First-principles data

1. Ge dangling bond backed by two O and one Ge near the GeO2/Ge(001) interface (model 2), 1.1 Å into the amorphous GeO2 from interface 1, total charge 0, reaction: Ge-H → bare Ge + H on a nearby anion: RPBE (remark: one path at one site in one model; the products have a lower arrangement; not checked against measurements) Ea,rev 0.04 eV, reaction energy ΔEr (EFS − EIS) 0.74 eV
2. ordered GeSe0.75S0.25 (space group P-1), Sn substitutional on Ge, ordered alloy, Wyckoff site 2i with 1 S and 2 Se neighbors at an average distance of 2.53 Å, chemical potentials of the pure elements: HSE (remark: not checked against measurements) formation energy (EF = Eg/2) -0.40 eV, ground-state defect charge for EF − EV = Eg/2 0.00 e, defect formation energy of the 0 charge state for EF at the valence band edge -0.40 eV
3. the aqueous cleavage of the Si-O bond of SiF3-OSiH3 (a cluster model of SiO2) by NH2OH (by its O), 3 further explicit waters, etchant at 1 mol/L, associative path: ωB97M-V/SMD//B3LYP-D4 (remark: this method missed its lab check) ΔE(IM3, adduct) relative to separated reactants -88.3 kJ/mol, electronic energy of TS4 relative to separated reactants, 2 H transfers -54.8 kJ/mol, E_rel of intermediate 4 (adduct, electronic energy, zero at isolated reactants) -57.5 kJ/mol, electronic energy of TS5 relative to separated reactants, H transfer -57.9 kJ/mol, ΔEel(INT5, adduct) vs. separated reactants -68.2 kJ/mol, electronic energy of the sixth transition state relative to the separated reactants, Si-O breaks -52.9 kJ/mol
4. Ge(111) with one H on each top Ge atom, etch step I(g) → I (on its neighbour Ge), with the surface's Ge-Ge (the named bond) parted, which frees GeI3 (the first reaction of I• near the Ge-Ge back bond of (*Ge)GeI3), lateral cell area of 1.25 nm²: RPBE//r2SCAN+rVV10 (remark: r2SCAN+rVV10 missed its lab check on barriers; a barrierless path may exist; a lower path may exist; another bond may react more easily; semilocal DFT tends to lower or remove radicals' barriers) energy barrier from the adsorbed state 0.65 eV, reverse reaction barrier 1.60 eV
5. F-43m AlP host with carbon incorporated at 1.56% of the phosphorus lattice positions (3.8×10²⁰ cm⁻³), periodic dopant array, charge state q = 0, cell fixed to the undoped r2SCAN lattice, local symmetry -43m: r²SCAN (remark: not checked against measurements) mean nearest-neighbour distance of carbon 2.012 Å, C off-center displacement 0.00 Å, ⟨dNN⟩ of the replaced atom in the pure host 2.372 Å
6. elementary step SiH3N(CH3)2* → N(CH3)2* + SiH3* on the Si-terminated C54-TiSi2(111) slab bearing 4.4 CH3CH(CH3)O species per nm², simulation cell of 1.36 nm² in the surface plane: harmonic transition-state theory on rev-vdW-DF2 (remark: this method missed its lab check on clean surfaces' barriers; the surface itself rearranges; the layer rearranges into a lower form than its reference; an adsorbed state may be short-lived; it may split as it lands; the layer has a lower arrangement that the search missed; counts from the reactant's rearranged layer; the top may be too high, as its layer is in a higher form than the reactant's; the search may have missed a lower arrangement of the layer; may be too fast, as any rise to the separated fragments isn't counted) base-10 logarithm of the forward reaction rate constant in s⁻¹ at 200 °C -22.3, base-10 logarithm of the forward reaction rate constant in s⁻¹ at 300 °C -16.7, base-10 logarithm of the forward reaction rate constant in s⁻¹ at 400 °C -12.8
7. ZnInGaO4 (space group R3m), Au on Ga's site, ordered model, neutral, 1e20 defects/cm³: PBEsol (partly with r2SCAN force constants) + T-matrix and Boltzmann transport (remark: the same calculation in r2SCAN missed its lab check; the real, disordered material conducts heat much less well) mean defect-induced phonon scattering rate at 1 THz 2.3 ns⁻¹, mean defect-induced phonon scattering rate at 1.5 THz 53 ns⁻¹
8. monoclinic zirconium dioxide (space group P21/c), Ni substitutional on Zr, charge +2, spin 1, about C1 symmetry, nucleus: O with 3 Zr at 2.03 to 2.21 Å, 2.79 Å from the atom with the most spin: r2SCAN on HSE06 geometries (remark: a lower, rearranged state exists; the sign means little, as η is near 1) quadrupolar coupling constant χ of oxygen-17 -1.33 MHz
9. wurtzite gallium(III) nitride, As substitutional on N paired with a B substitutional on Ga, net charge +1, electron spin 1/2, roughly Cs local symmetry: HSE total arsenic spin population 0.38 electrons, total boron spin population 0.07 electrons, total gallium spin population 0.07 electrons, total nitrogen spin population 0.48 electrons
10. excess bromine atom in a-TiSi, one cell, lowest-energy site, 5 × Ti at 2.49, 2.51, 2.55, 2.60, 2.68 Å, zero-point energy not included: PBEsol on rescaled r2SCAN geometries (remark: not checked against measurements; a site's energy may be too low, if the glass itself settled; a most stable site has a host atom moved to another place, and a lower one may have been missed; a learned potential made the glass) solution energy E_sol at the lowest-energy site (per atom, referenced to Br2 gas) 0.22 eV
11. reaction Co(CO)4(g) + SiH3N(CH3)2(g) → CoSi(s) + CH3NCH2(g) + 4 CO(g) + 2 H2(g): optB88-vdW//rev-vdW-DF2 (remark: this method missed its lab check, putting depositions too far uphill) electronic contribution to the reaction energy 2.63 eV, Gibbs free energy change at 200 °C for gaseous reactants and products each at 1 bar -0.79 eV, Gibbs free energy change at 300 °C for gaseous reactants and products each at 1 bar -1.42 eV, Gibbs free energy change at 400 °C for gaseous reactants and products each at 1 bar -2.04 eV
12. non-crystalline In-Zn oxide of metal composition In:Zn = 1:3, O atom (bonded to 4 Zn; 2.99 Å from the defect) at an O vacancy (charge +2; the missing O was bonded to 1 In and 4 Zn; nearest metals Zn at 2.0 Å, Zn at 2.1 Å, Zn at 2.3 Å, In at 2.4 Å and Zn at 3.0 Å): r²SCAN (remark: not checked against measurements; a learned potential made the glass; includes a lasting rearrangement of the glass; without the cell's charged background, about 0.2 eV higher per unit of positive charge; with the core hole its sign may differ) O 1s XPS binding energy shift (initial-state approximation) referenced to the mean of all O sites in the defect-free film 0.24 eV, O 1s binding energy shift in the initial-state approximation, relative to the same atom without the defect -0.16 eV